{"compound": "MgTaPt2", "space_group": "Fm-3m", "method": "GGA-PBEsol", "lowest q = 0 optical phonon frequency ν_opt (minus sign if imaginary) [1/cm]": 31.79}
{"compound": "Sc₉Al₃N₂", "space_group": "P3̄m1", "system": "biaxially strained by +3% in the (0001) plane", "method": "r²SCAN", "near-Fermi-level density of states (DOS, window half-width ≈ 0.4 eV) [states/eV per atom]": 0.803, "E_strained − E_unstrained [meV per atom]": 21.45, "average of the two in-plane principal stresses (tension taken as positive) [GPa]": 5.879}
{"compound": "NaMgAsI₆", "space_group": "P312", "method": "SevenNet-l3i5+D3(BJ) (machine-learned potential)", "bulk modulus B_0 [GPa]": 22}
{"compound": "NbRuCoGa", "space_group": "F4̄3m", "system": "lattice fixed to that of NbRuCoAl", "method": "AM05+SOC", "near-Fermi-level density of states (DOS, window half-width ≈ 0.2 eV) [states/eV per atom]": 0.627, "maximum local spin moment [μB]": 0.822, "largest orbital moment magnitude on any atom [μB]": 0.026}
{"compound": "Zn₇Cu", "space_group": "Fmmm", "system": "biaxially strained by -1.5% in the (010) plane", "method": "SevenNet-l3i5 (machine-learned potential)", "mean atomic volume [Å3/atom]": 14}
{"compound": "InSc₃N₄", "space_group": "R3m", "system": "biaxially strained by +1.2% in the (0001) plane", "method": "GW (G0W0@r²SCAN)", "theoretical E_g^dir [eV]": 2.627}
{"compound": "SnCd₃SeTe₃", "space_group": "Amm2", "method": "PET-MAD-S 1.6 (machine-learned potential)", "VRH shear modulus G [GPa]": 12.33, "aggregate Young's modulus Y (VRH) [GPa]": 32.95, "Poisson's ratio (Voigt–Reuss–Hill average)": 0.336, "longitudinal sound velocity v_l (polycrystalline) [km/s]": 2.939, "aggregate shear-wave velocity V_S [km/s]": 1.460, "elastic-constant Debye temperature T_D [K]": 152.2}
{"compound": "YRhZn4", "space_group": "F-43m", "method": "WC", "ΔH_f [eV/atom]": -0.5}
{"compound": "WAlO₄", "space_group": "C2/m", "method": "LDA", "theoretical energy band gap [eV]": 1.0}
{"compound": "SnSSe", "space_group": "Pbcm", "method": "rVV10", "energy relative to the Ima2 ordering with 71% unlike pairs [meV per atom]": -4.852}
{"compound": "In₂AlN₃", "space_group": "I4/mmm", "method": "r²SCAN+D4", "theoretical E_g^dir [eV]": 2.141}
{"compound": "NbV₄Ir", "space_group": "F4̄3m", "method": "HSE", "theoretical energy band gap [eV]": 0.0}
{"compound": "CoAg₆Cu₅", "space_group": "Immm", "method": "PBEsol+DMFT", "largest persistent d-electron local moment in the paramagnet [μB]": 1.789, "max. instantaneous d moment [μB]": 1.916}
{"compound": "Sc₂GaSb", "space_group": "Cmcm", "method": "r²SCAN", "lattice parameter a [Å]": 4.155, "lattice parameter b [Å]": 21.86, "cell length c [Å]": 4.024, "mass density [g/cm3]": 5.115, "average nearest-neighbor distance ⟨d_NN⟩ [Å]": 2.797, "longest Sc–neighbour distance in the first coordination sphere [Å]": 3.247}
{"compound": "Ag6AsPO8", "space_group": "R3", "system": "-4.5% biaxial strain in the (10-10) plane, other dimensions held", "method": "LC-ωPBE", "theoretical E_g^dir [eV]": 7.243}
{"compound": "K2PdTe2", "space_group": "Cmc21", "method": "HSE", "threshold energy for strong absorption (10 per micrometer) [eV]": 2.151, "589 nm refractive index": 3.675, "193 nm refractive index": 1.609, "optical extinction coefficient at a wavelength of 193 nm": 1.341}